Calculated properties

When monoclinic Ti8C2N3 (space group C2/m) is calculated with r2SCAN meta-GGA, the ε″ (interband, 3 eV) is 12 and the ε″ (interband, 5 eV) is 8.2.
When rhombohedral AsP (space group R-3m) is calculated with r2SCAN+rVV10, the ε″ (interband, 3 eV) is 19 and the ε″ (interband, 5 eV) is 13.
When LaCoGaN (space group P4/nmm) is calculated with r2SCAN meta-GGA, the ε″ (interband, 3 eV) is 6.9 and the ε″ (interband, 5 eV) is 9.0.
We ran r2SCAN meta-GGA on orthorhombic Mg3NiCu2 (space group Cmmm) and found that its ε″ (interband, 3 eV) is 6.2 and its ε″ (interband, 5 eV) is 3.9.
When tetragonal CuSiP2 (space group I-42d) is calculated with r2SCAN meta-GGA, the ε″ (interband, 3 eV) is 4.3 and the ε″ (interband, 5 eV) is 9.9.
We ran r2SCAN meta-GGA on rhombohedral LaB2C (space group R-3m) and found that its ε″ (interband, 3 eV) is 8.8 and its ε″ (interband, 5 eV) is 5.8.
We ran r2SCAN meta-GGA on tetragonal La2IrPt4Ga3 (space group P-4m2) and found that its ε″ (interband, 0.5 eV) is 71, its ε″ (interband, 0.75 eV) is 45, its ε″ (interband, 1 eV) is 38, its ε″ (interband, 1.25 eV) is 32, its ε″ (interband, 1.5 eV) is 27 and its ε″ (interband, 2 eV) is 17.
We ran r2SCAN meta-GGA on ScPd2Cu2 (space group C2/m) and found that its ε″ (interband, 0.5 eV) is 50, its ε″ (interband, 0.75 eV) is 35, its ε″ (interband, 1 eV) is 23, its ε″ (interband, 1.25 eV) is 18, its ε″ (interband, 1.5 eV) is 16 and its ε″ (interband, 2 eV) is 17.
When orthorhombic Sc2NiIrIn4 (space group Amm2) is calculated with r2SCAN meta-GGA, the ε″ (interband, 0.5 eV) is 59, the ε″ (interband, 0.75 eV) is 38, the ε″ (interband, 1 eV) is 30, the ε″ (interband, 1.25 eV) is 27, the ε″ (interband, 1.5 eV) is 24 and the ε″ (interband, 2 eV) is 19.
When tetragonal YScInAl (space group P4mm) is calculated with r2SCAN meta-GGA, the ε″ (interband, 3 eV) is 14 and the ε″ (interband, 5 eV) is 6.5.
When monoclinic PdSnTe4 (space group P2/m) is calculated with r2SCAN+rVV10, the ε″ (interband, 0.5 eV) is 88, the ε″ (interband, 0.75 eV) is 58, the ε″ (interband, 1 eV) is 61, the ε″ (interband, 1.25 eV) is 55, the ε″ (interband, 1.5 eV) is 45 and the ε″ (interband, 2 eV) is 21.
We ran r2SCAN meta-GGA on Sc2Al (space group P63/mmc) and found that its ε″ (interband, 3 eV) is 14 and its ε″ (interband, 5 eV) is 5.3.
When monoclinic Tb5S7 (space group C2/m) is calculated with r2SCAN meta-GGA, the ε″ (interband, 0.5 eV) is 1.4, the ε″ (interband, 0.75 eV) is 3.7, the ε″ (interband, 1 eV) is 4.4, the ε″ (interband, 1.25 eV) is 3.5, the ε″ (interband, 1.5 eV) is 2.6 and the ε″ (interband, 2 eV) is 1.1.
We ran r2SCAN meta-GGA on orthorhombic HfAlSi (space group Cmcm) and found that its ε″ (interband, 3 eV) is 21 and its ε″ (interband, 5 eV) is 14.
When orthorhombic LaRh3Si2 (space group Imma) is calculated with r2SCAN meta-GGA, the ε″ (interband, 0.5 eV) is 36, the ε″ (interband, 0.75 eV) is 40, the ε″ (interband, 1 eV) is 32, the ε″ (interband, 1.25 eV) is 25, the ε″ (interband, 1.5 eV) is 26 and the ε″ (interband, 2 eV) is 22.
When hexagonal Sc3NiPt2In3 (space group P-62m) is calculated with r2SCAN meta-GGA, the ε″ (interband, 3 eV) is 13 and the ε″ (interband, 5 eV) is 8.4.
We ran r2SCAN+rVV10 on HfTi2Se6 (space group P-31m) and found that its ε″ (interband, 3 eV) is 6.1 and its ε″ (interband, 5 eV) is 7.0.
When Ca6PtAu5 (space group Cmmm) is calculated with r2SCAN meta-GGA, the ε″ (interband, 3 eV) is 6.2 and the ε″ (interband, 5 eV) is 5.2.
When tetragonal YAu2Ga2 (space group P4/nmm) is calculated with r2SCAN meta-GGA, the ε″ (interband, 3 eV) is 11 and the ε″ (interband, 5 eV) is 6.8.
When BiPt3O6 (space group Cmmm) is calculated with r2SCAN meta-GGA, the ε″ (interband, 3 eV) is 7.3 and the ε″ (interband, 5 eV) is 7.5.
When hexagonal PrVGe3 (space group P6_3/mmc) is calculated with r2SCAN meta-GGA, the ε″ (interband, 3 eV) is 26 and the ε″ (interband, 5 eV) is 12.
When orthorhombic Y2NiRuZn (space group Imm2) is calculated with r2SCAN meta-GGA, the ε″ (interband, 3 eV) is 16 and the ε″ (interband, 5 eV) is 5.7.
We ran r2SCAN meta-GGA on monoclinic Y3Mg4Cu2 (space group C2/m) and found that its ε″ (interband, 0.5 eV) is 90, its ε″ (interband, 0.75 eV) is 49, its ε″ (interband, 1 eV) is 39, its ε″ (interband, 1.25 eV) is 27, its ε″ (interband, 1.5 eV) is 21 and its ε″ (interband, 2 eV) is 15.
We ran r2SCAN meta-GGA on hexagonal BaRh2In9 (space group P6/mmm) and found that its ε″ (interband, 0.5 eV) is 17, its ε″ (interband, 0.75 eV) is 27, its ε″ (interband, 1 eV) is 38, its ε″ (interband, 1.25 eV) is 58, its ε″ (interband, 1.5 eV) is 58 and its ε″ (interband, 2 eV) is 29.
We ran r2SCAN meta-GGA on orthorhombic Ca3Pd3Au (space group Cmcm) and found that its ε″ (interband, 0.5 eV) is 52, its ε″ (interband, 0.75 eV) is 33, its ε″ (interband, 1 eV) is 37, its ε″ (interband, 1.25 eV) is 20, its ε″ (interband, 1.5 eV) is 16 and its ε″ (interband, 2 eV) is 12.
When orthorhombic Hf6ZrIn (space group Amm2) is calculated with r2SCAN meta-GGA, the ε″ (interband, 3 eV) is 12 and the ε″ (interband, 5 eV) is 8.0.
When orthorhombic LaInGa (space group Imma) is calculated with r2SCAN meta-GGA, the ε″ (interband, 3 eV) is 14 and the ε″ (interband, 5 eV) is 8.9.
When tetragonal Y2NbPt4Ge3 (space group P-4m2) is calculated with r2SCAN meta-GGA, the ε″ (interband, 0.5 eV) is 48, the ε″ (interband, 0.75 eV) is 25, the ε″ (interband, 1 eV) is 18, the ε″ (interband, 1.25 eV) is 23, the ε″ (interband, 1.5 eV) is 18 and the ε″ (interband, 2 eV) is 15.
We ran r2SCAN meta-GGA on tetragonal Ca2IrBiN (space group P4/mmm) and found that its ε″ (interband, 3 eV) is 6.4 and its ε″ (interband, 5 eV) is 6.4.
We ran r2SCAN meta-GGA on rhombohedral Ca5Rh12Ga7 (space group R-3m) and found that its ε″ (interband, 3 eV) is 6.8 and its ε″ (interband, 5 eV) is 5.8.
When hexagonal CaY2Al6 (space group P6/mmm) is calculated with r2SCAN meta-GGA, the ε″ (interband, 0.5 eV) is 32, the ε″ (interband, 0.75 eV) is 28, the ε″ (interband, 1 eV) is 23, the ε″ (interband, 1.25 eV) is 17, the ε″ (interband, 1.5 eV) is 19 and the ε″ (interband, 2 eV) is 23.
When monoclinic SnIr2Te6 (space group C2/m) is calculated with r2SCAN+rVV10, the ε″ (interband, 0.5 eV) is 20, the ε″ (interband, 0.75 eV) is 19, the ε″ (interband, 1 eV) is 20, the ε″ (interband, 1.25 eV) is 17, the ε″ (interband, 1.5 eV) is 16 and the ε″ (interband, 2 eV) is 17.